Formula	System	Theory	Remark	Result
amorphous SiO2 slab bearing 4.1 surface Si-CH3 groups per nm²	reaction HfCl4 → HfCl3* + Cl*, 1.45 nm² cell	ωB97M-V//r²SCAN+rVV10	r2SCAN+rVV10 missed its lab check on barriers; an unconfirmed saddle; may include the release of crowding strain; one patch of a glass that a learned potential made; the slab may have a lower form	ETS − EIS, with the adsorbed state as initial state (IS) 1.96 eV; apparent barrier (transition state vs. separated reactants) 0.89 eV
F-terminated Si(100)-(2×1), one F per dimer atom	etch step (*Si)2(*SiF)GeF + HF(g) → (*Si)(*SiF)GeF2 + *SiH (HF breaking the Ge-Si back bond; Ge in place of the reacting Si atom), 1.18 nm² cell	RPBE//r²SCAN+rVV10	r2SCAN+rVV10 missed its lab check on barriers	forward activation barrier starting from the adsorbed reactant 1.79 eV; energy of the transition state relative to the isolated reactants 1.66 eV; barrier height for the reverse reaction 1.14 eV
β-Si3N4(0001) with a mixed termination of 6.0 OH nm⁻² and 6.0 NH nm⁻²	etch step (*N)2(*NH)Si(OH) + H2O(g) → (*N)2Si(OH)2···*NH2 (H2O adding across the Si-N back bond (to *NH)), 1.50 nm² cell	HSE06-D3(BJ)//r²SCAN+rVV10 with a CCSD(T) cluster correction	r2SCAN+rVV10 missed its lab check on barriers; the surface is metastable, as it has a lower form	E(TS) − E(adsorbed reactants) 2.16 eV; E(TS) − E(separated reactants) 1.62 eV; backward barrier 0.59 eV
Si0.5Ge0.5(100) 2×1 with a single H bonded to each dimer atom	etch step H2O2(g) → H2O (near the surface, with no covalent bond to it) + O (on the site's own Si and its neighbour Ge), with the surface's Si-Ge (the named bond) parted (the first reaction of H2O2 near the Si-Ge dimer bond of (*Ge)(*GeH)(*Si)SiH), at a site where one Si atom starts bonded to H at 1.49, Si at 2.36, Ge at 2.40, Ge at 2.45 Å, 1.22 nm² cell	r²SCAN+rVV10	this method missed its lab check on barriers; another bond may react more easily; one random arrangement of the alloy	forward activation barrier starting from the adsorbed reactant 0.72 eV; energy of the transition state relative to the isolated reactants 0.46 eV; barrier height for the reverse reaction 5.24 eV; effective activation energy Ea,eff (largest uphill climb from any state to a later one) 0.72 eV
a-Al2O3 (7.2 OH/nm²)	reaction O-H* + RuCpEt(CO)2 → O-Ru(C5H5)(CO)2* + C2H6 (RuCpEt(CO)2 = dicarbonyl(cyclopentadienyl)(ethyl)ruthenium), 1.11 nm² cell	r²SCAN+rVV10	this method missed its lab check on barriers; includes a surface proton's move; one patch of a glass that a learned potential made; the saddle may be that of another motion; the slab has a lower form	ETS − EIS, with the adsorbed state as initial state (IS) 1.78 eV